First-principles data

| crystal | space group | functional | E_f [eV/atom] | experiment |
|---|---|---|---|---|
| orthorhombic UIBr₂ | Cmcm | r²SCAN+rVV10 | -1.6 | - |
| tetragonal Ni₂Si | P4/nmm | r2SCAN meta-GGA | -0.5 | Ni2Si (anti-PbCl2 type, low-temperature form, Pnma): formation enthalpy -132 kJ/mol (298 K) |
| orthorhombic AlRh₂La₂ | Immm | r2SCAN meta-GGA | -0.8 | - |
| Sr3CdRhO6 | R-3c | r2SCAN meta-GGA | -2.2 | - |
| tetragonal AuRhTaTi | P4mm | r2SCAN meta-GGA | -0.5 | - |
| monoclinic WRaF₆ | C2/m | r²SCAN+U | -3.3 | - |
| rhombohedral AmLi₄Sb₂ | R3̄m | r2SCAN meta-GGA | -0.8 | - |
| tetragonal AuIr₂La₅ | I4/mcm | r2SCAN meta-GGA | -0.7 | - |